DFT results

transition-state theory with Eckart tunneling on ωB97M-V//ωB97X-D3(BJ) predicts that the gas-phase conversion of CuCl to Cu(SiCl3) via silylation by SiHCl3 with release of HCl (remark: not checked against measurements) has a log10 rate constant (cm3 molecule-1 s-1, 100 °C, high-P limit) of -25.2, a log10 rate constant (cm3 molecule-1 s-1, 200 °C, high-P limit) of -22.6, a log10 rate constant (cm3 molecule-1 s-1, 300 °C, high-P limit) of -20.8 and a log10 rate constant (cm3 molecule-1 s-1, 400 °C, high-P limit) of -19.6. ωB97X-D3(BJ) gives gaseous Ir(CO)(N2) (name: carbonyl(dinitrogen)iridium) a r(Ir-C) of 1.853 Å, a centre-to-ligand Ir–N distance of 2.018 Å and a C–Ir–N angle of 180 deg. scalar-relativistic LDA predicts that an isolated pair of neutral Hf and Os atoms (lowest electronic state found, relative to the separate atoms) (remark: not checked against measurements) has an energy relative to the separated atoms at R = 1 Å of 259.1 eV. PBE0-D3(BJ)//ωB97X-D3(BJ) predicts that the gas-phase dissociative ionization e⁻ + MgMe(OH) → Mg(OH) + CH3⁺ + 2 e⁻ (remark: not checked against measurements) has a reaction threshold energy from thermochemistry at 0 K of 12.58 eV. ωB97M-V//ωB97X-D3(BJ) predicts that the gas-phase dissociative ionization e⁻ + InCl3(thf) → InCl3 + THF⁺ + 2 e⁻ (thf: tetrahydrofuran) (remark: not checked against measurements) has a reaction threshold energy from thermochemistry at 0 K of 10.41 eV. RPBE predicts that Cl at the Cu(111)/TaN(0001) coincidence interface with N-terminated WC-type TaN (1 solute per 0.66 nm², 4:3 surface unit cell match, twist angle 30°, TaN strain -0.6% and -0.6%) (remark: the same calculation in r2SCAN missed its lab check; an idealized interface, with no sites tried inside the TaN; the fracture surfaces are metastable) has a change in Griffith work of interfacial separation per solute atom (Rice-Wang, negative if embrittling), solute on the TaN fracture surface of -4.79 eV. r²SCAN+rVV10 predicts that the reaction O-H* + MoCp2H2 → O-MoH(C5H5)2* + H2 (MoCp2H2 = bis(cyclopentadienyl)dihydridomolybdenum) on non-crystalline SiO2 with 4.1 surface OH groups per square nanometer (in-plane cell area 1.45 nm²) (remark: one patch of a glass that a learned potential made; the reference surface relaxed to a lower form; the slab has a lower form; the surface rearranged as it relaxed) has a product-state length of the newly formed Mo–O bond of 2.18 Å. HSE06 (partly with r²SCAN force constants) + T-matrix and Boltzmann transport gives vanadium on the Zn site in zincite (ZnO) (+3 charge state, 1 × 10²⁰ defects per cm³, excluding phonon scattering by free carriers) (remark: the same calculation in r2SCAN missed its lab check on dopants that give free carriers; the longest shear waves are probably too slow) an average mass-only phonon-defect scattering rate at 0.5 THz of 0.00053 ns⁻¹ and an average mass-only phonon-defect scattering rate at 1 THz of 0.0079 ns⁻¹. r²SCAN gives a-In-Ga-Zn-O (In:Ga:Zn = 3:1:2) containing an H_i defect (charge -1, H bonded to an O whose Zn neighbours lie at 1.89 and 1.97 Å, next O at 2.3 Å from the H) (remark: a learned potential made the glass; this method's wavenumbers just missed their lab check) an O-H stretching vibration wavenumber without anharmonic correction of 3706 cm⁻¹, an O-H bond length of 0.968 Å and a QB(H) of 0.60 e. DD-r²SCAN gives C on the O site (CO) in β-Ga2O3 (C2/m) (3-fold Ga-coordinated O site, mean distance 1.91 Å, total magnetic moment 0 μB for q = +2 and 1 μB for q = +1, metastable configuration for q = +1) (remark: one charge is never the lowest (negative U); the host also self-traps holes; such values missed their lab check) a vertical photoluminescence energy for hole capture at charge +1 of 1.96 eV and an E_abs for hole photoemission to the valence band from q = +2 (vertical) of 4.80 eV. r²SCAN+rVV10 predicts that C2H6 on β-Si3N4(0001) with surface coverages of 6.0 OH/nm² and 6.0 NH/nm² (intact molecule, surface coverage 0.67 nm^-2) (remark: not checked against measurements; the surface is metastable, as it has a lower form) has a binding energy to the surface (negative if bound) of -0.27 eV. GGA-PBEsol gives polar orthorhombic (Pca21) ZrO2 with Gd on 6.25% of the cation sites, Ce on 3.12% of the cation sites and compensating vacancies on 1.56% of the O sites (stress-free, one quasi-random Zr29Gd2CeO63 cell, uniform polarization reversal through the tetragonal structure) (remark: the same calculation in r2SCAN+rVV10 missed its lab check; real films switch at far lower fields) an intrinsic switching field from the maximum slope of the energy path, forward of 7.0 MV/cm and an intrinsic coercive field from the maximum slope of the switching path, backward of 4.9 MV/cm. r²SCAN predicts that a substitutional nitrogen impurity (N_O) in amorphous InGaZnO4 prepared by melt quenching at 3 K/ps (O site coordinated by one Ga (1.85 Å), one Zn (1.96 Å) and two In (2.16, 2.38 Å) in the pristine host) (remark: a learned potential made the glass; not checked against measurements, and a related check on crystals missed; the RPA puts such levels lower in energy; one site in one model) has a (−/+) thermodynamic transition level below the conduction band edge of 1.14 eV. HSE predicts that polar orthorhombic (Pca21) HfO2 with Gd on 12.5% of the cation sites and Nb on 12.5% of the cation sites (stress-free, one quasi-random Hf24Gd4Nb4O64 cell) (remark: not checked against measurements; 4f levels left out) has a computed bandgap energy (counting any defect levels) of 4.70 eV. HSE predicts that Al on the C site (AlC) in orthorhombic Si2CN4 (Aea2) (remark: the host's gap may be too narrow; not checked against measurements) has a (0/3+) thermodynamic transition level above the valence band edge of 1.32 eV, a (0/3+) thermodynamic transition level below the conduction band edge of 4.49 eV, a (−/0) thermodynamic transition level above the valence band edge of 2.17 eV and a (−/0) thermodynamic transition level below the conduction band edge of 3.64 eV. r²SCAN+rVV10//rev-vdW-DF2 predicts that SiCl3CH3 on Si-terminated TiSi(210) (b < c < a setting) (remark: the same calculation in rev-vdW-DF2 missed its lab check) has a ΔE_ads (negative for stable adsorption) of -0.64 eV and a ΔE_form (ref. CH4(g), SiH4(g), HCl(g), H2(g)) of -3.13 eV. HISS gives interstitial Rh in 4H-SiC (P63mc) (net spin 1 μB at charge +2 and 2 μB at charge +1) (remark: the spin is unsure; such values missed their lab check) an Eem for electron capture at q = +2 (vertical, if radiative) of 1.89 eV, a vertical optical transition energy for electron ionization at q = +1 of 2.87 eV, a vertical photoluminescence energy for hole capture at charge +1 of 0.81 eV and an E_abs for hole photoemission to the valence band from q = +2 (vertical) of 1.79 eV. PBEsol ΔSCF on r²SCAN geometries predicts that an added O atom (bonded to 3 Hf at 2.10 to 2.20 Å and 1 Ti at 2.16 Å; 2.1 Å into the monoclinic HfO2(010) from the electrode's outer plane) at interstitial O (2.1 Å into the monoclinic HfO2(010) from the electrode's outer plane) in a stack of MIM structure with a monoclinic HfO2(010) dielectric and TiN(001) electrodes (remark: atoms' shifts narrowly missed their lab check; one small model of the interface; the stack has a lower, rebuilt form; includes a wider rearrangement of the stack; atoms move off their sites; the shift's zero is unsure by a few tenths of an eV) has a ΔEB(O 1s) with respect to the mean EB 3 to 5.5 Å from the metal in monoclinic HfO2(010) without the defect of 0.21 eV, an initial-state part of the O 1s XPS chemical shift, measured from the mean line position 3–5.5 Å away from the metal in (010)-oriented monoclinic HfO2 with the defect absent of 0.40 eV and a final-state relaxation contribution to the O 1s binding energy shift relative to the average for atoms 3 to 5.5 Å from the metal in pristine monoclinic HfO2(010) of -0.19 eV. r²SCAN+rVV10 gives a surface O atom (bonded to 3 Hf, and to Hf of the adsorbate; 1.5 Å below the adsorbate-free surface's top heavy atom) beside the adsorbed product of the step O-H* + O-Hf(NEt2)3* → (O)2Hf(NEt2)2* + HNEt2 (earlier: Hf(NEt2)4 binds at O-H and loses NEt2 as HNEt2) on hydroxylated monoclinic HfO2(-111), with 2.3 terminal OH and 2.3 bridging OH per nm² (coverage 0.76 per nm²) (remark: the product may have lower forms) a shortest O–Hf bond of 2.17 Å, a distance from O to its farthest bonded Hf neighbor of 2.27 Å and a length of the O-Hf bond to the adsorbed species of 2.26 Å. ωB97M-V//ωB97X-D3(BJ) gives the gas-phase dissociation Co(MeCp)⁺ → Co⁺ + MeCp (remark: not checked against measurements; unsure, as CCSD(T) disagrees) a ΔE of dissociation at 0 K of 3.62 eV. rev-vdW-DF2 predicts that SOCl2 adsorbate on TiN(111) capped with a saturated NH layer in place of the next N layer (intact molecule, surface coverage 1.08 nm^-2) (remark: not checked against measurements; an idealized termination; at best metastable, as a reacted form is lower in r2SCAN+rVV10; a bond of the surface opens) has a binding energy to the surface (negative if bound) of -1.49 eV. HSE predicts that MgCu2 Laves phase (remark: not checked against measurements) has a spin-summed Fermi surface area of 39.6 Å⁻², an average Fermi velocity of 12.2 ×10⁵ m/s and a density of states at the Fermi level of 0.308 states/(eV atom). scalar-relativistic r²SCAN predicts that a single gas-phase pair of neutral Ca and Mn atoms (Φ = V/VC, with VC the bare-nucleus Coulomb repulsion, lowest electronic state found) (remark: not checked against measurements) has a screening function at r = 1.8 Å of 0.000481, a screening function at r = 2 Å of 0.000282, a screening function at r = 2.2 Å of 0.000176, a screening function at r = 2.4 Å of 8.71e-05, a screening function at r = 2.6 Å of -3.89e-05 and a screening function at r = 2.8 Å of -0.000102. r²SCAN predicts that cubic Ge (Fd-3m) (relaxed (111)[11-2] shear, constant hydrostatic P = 8 GPa, stress and strain measured from the pressurized state) has a min. Ge-Ge distance at max. stress (neighbors defined at zero strain) of 2.38 Å and a longest Ge–Ge bond length at peak stress (bonds as defined in the unstrained crystal) of 2.42 Å. r²SCAN+rVV10 with PBEsol's Born charges and ε∞ gives the perovskite polymorph of SrSnO3 ((001)-oriented film under 0% biaxial strain, Pnma phase, pseudocubic axes with a ≤ b, single domain, constant strain, T = 0 K) (remark: not checked against measurements) an average static dielectric constant of 16.0, a static dielectric constant εs normal to the film plane of 15.9, a static εr (E ∥ a) of 15.9, a static dielectric constant along b of 16.4 and a static dielectric tensor component εcc of 15.9. transition-state theory on HSE06-D3(BJ)//r²SCAN+rVV10 gives Mo(CO)6 adsorbed on a full inhibitor layer of benzotriazole (bound by benzotriazole + OH* → C6H4N3* + H2O; 3.6 per nm²) on non-crystalline Al2O3 with 7.2 surface OH groups per square nanometer (1.11 nm² supercell, gas pressure 10 Pa) (remark: not checked against measurements; one patch of a glass that a learned potential made; the slab has a lower form; with estimated vibrations) a log10 of the equilibrium fractional coverage by the intact molecule at 250 °C, ignoring reactions of -7.2. ωB97M-V//ωB97X-D3(BJ) gives the gas-phase dissociation SiMe2Cl2⁺ → SiMeCl2 + CH3⁺ (remark: not checked against measurements) a ΔE of dissociation at 0 K of 3.57 eV. r²SCAN gives a freestanding 0.62-nm-thick (111)-oriented thin film of cubic Cu (Fm-3m) (3 atomic layers thick, top surface covered by an ordered chlorine overlayer at 9 atoms nm⁻², T = 300 K, current ∥ [1-21]) (remark: not checked against measurements; the adsorbed atoms are so close that they probably repel and overlap) a ballistic Landauer conductance per width of 8.47 G₀/nm, a ballistic conductance per unit cross-sectional area of 1.06 ×10¹⁵ S/m², a specific ballistic conductance (G/A) divided by its bulk value of 0.939, a CRTA conductivity divided by the bulk value at identical τ of 0.793 and a ballistic conductance normalized to the clean-film value in the same crystallographic direction of 0.890. r²SCAN+rVV10 gives a single Ir adatom on Ru(0001), with a quarter layer of O in hcp hollows (2×2) (including any reaction with the surface) (remark: this method missed its lab check; it reacts with the surface, and a lower structure may well be missing; the slab's magnetism may be an artefact) an atomic binding energy to the surface, referenced to the atom in vacuum (positive if bound) of 4.94 eV. r²SCAN + spin-orbit coupling + Boltzmann transport with a constant mean free path gives cubic HfSb (P213) (r²SCAN geometry) (remark: not checked against measurements) a transverse orbital magnetoresistance ratio averaged over three axes for field times mean free path of 100 T nm of 1.5 %, a transverse orbital magnetoresistance ratio averaged over three axes for field times mean free path of 1000 T nm of 33 %, a longitudinal orbital magnetoresistance Δρ/ρ at Bℓ = 100 T nm, averaged over three axes of 0.20 % and a longitudinal orbital magnetoresistance Δρ/ρ at Bℓ = 1000 T nm, averaged over three axes of 3.3 %. r²SCAN + spin-orbit coupling predicts that orthorhombic Rb3Au7 (Cmmm) (r2SCAN cell and atomic positions, with b > c > a) has an average Fermi velocity of 7.51 ×10⁵ m/s. PBE0-D3(BJ) predicts that the gas-phase reaction SiPh(OMe)3 + HF → SiPhF(OMe)2 + MeOH (remark: not checked against measurements; the barrier from the reactants' complex may be much higher) has an enthalpy of activation at 298 K (one step, relative to separated reactants) of 46.7 kJ mol⁻¹ and an entropy of activation at 298 K and 1 bar (elementary step, from separated reactants) of -167 J/(mol K).